The reaction Ge2H6(g) → GeH3* + GeH3* (dissociative adsorption) at two bonded surface atoms (bare Ge and bare Ge) on otherwise hydrogen-terminated Si(110) surface (1.25 nm² supercell) was studied in rev-vdW-DF2//r2SCAN+rVV10 (remark: not checked against measurements), where its adsorption energy before reaction (negative if bound) equals -0.42 eV and its reaction energy (from the separated reactants to the product, at the best site found) equals -1.77 eV. The etch step (*Si)2(*SiH)SiH + HBr(g) → (*Si)2(*SiH)SiBr + H2(g) (HBr replacing H) on Si(100)-(2×1), with one H on each dimer atom (1.18 nm² cell) was studied in HSE06-D3(BJ)//r2SCAN+rVV10 (remark: not checked against measurements), where its adsorption energy before reaction (negative if bound) equals -0.26 eV, its reaction energy (from the separated reactants to the separated products) equals -0.94 eV, its reaction energy (from the separated reactants to the adsorbed products, before desorption) equals -1.01 eV and its desorption energy of the gaseous product equals 0.06 eV. The ligand transfer O* + NbF5 → O-NbF4* + F*, which hands F to a top Si atom (originally bonded to 4 O) on a-SiO2, 1.4 free OH per square nanometre (1.45 nm² supercell) was studied in HSE06-D3(BJ)//r2SCAN+rVV10 (remark: not checked against measurements; one patch of a glass that a learned potential made; the site is in a strained three-membered ring; the surface is metastable, as it has a lower form), where its adsorption energy before reaction (negative if bound) equals -1.03 eV, its reaction energy (from the separated reactants to the product) equals -1.51 eV and its reaction energy (from the separated reactants to the product, at the best site found) equals -2.36 eV. Within HSE06-D3(BJ)//r2SCAN+rVV10, the reaction SiH4(g) + H* → SiH3* + H2(g) (exchange with a surface group; the molecule's Si atom gives one of its own H atoms to the leaving group, and takes the surface's) at a surface Ge atom on H-covered Ge(110) (1.36 nm² supercell) (remark: not checked against measurements) is found to have an adsorption energy before reaction (negative if bound) of -0.20 eV, a reaction energy (from the separated reactants to the separated products) of -0.33 eV, a reaction energy (from the separated reactants to the adsorbed products, before desorption) of -0.39 eV and a desorption energy of the gaseous product of 0.06 eV. Within r2SCAN+rVV10, the etch step (*N)2(*NH)TiF + H2O(g) → (*N)2TiF(OH)···*NH2 (H2O adding across the Ti-N back bond (to *NH); Ti in place of the reacting Si atom) on NH2/NH-terminated β-Si3N4(0001) (6.0 NH2/nm², 6.0 NH/nm²) (cell area 1.50 nm²) (remark: not checked against measurements) is found to have an adsorption energy before reaction (negative if bound) of -0.55 eV and a reaction energy (from the separated reactants to the product) of -0.50 eV.